compound & symmetry & system & theory & electron effective mass m* [m₀] \\
\hline
RbCdF3 & No. 221 & - & RPBE & 0.45 \\
Ag2HfWO6 & No. 5 & - & GGA-PBE & 0.80 \\
Pb2SnHfO6 & No. 123 & - & LAK & 0.31 \\
Y2Se3 & No. 62 & biaxially strained by +1% in the (001) plane & rev-vdW-DF2 & 0.43 \\